crystal, space group, system, method, remark, result
GaInAg2Ca4, "R-3m, No. 166", "(11-20)-oriented surface, 13.0 Å thin film", DFT-LDA, doubtful: it includes the strain energy of another functional's geometry, surface energy 0.89 J/m2
Al4ZnNi2Ti, "C2/m, No. 12", "hafnium replacing titanium (Hf(Ti)), 1/4 substitution", HISS, -, density of states within about 0.4 eV of the Fermi level 0.293 states/eV per atom
Hf2NbZr3GeSi2, Amm2, -, WC, -, density of states within about 0.4 eV of the Fermi level 0.505 states/eV per atom
PdIn, Pm-3m, "Si substituting for Pd, 1 in 16", DFT (PBEsol), -, density of states within about 0.4 eV of the Fermi level 0.343 states/eV per atom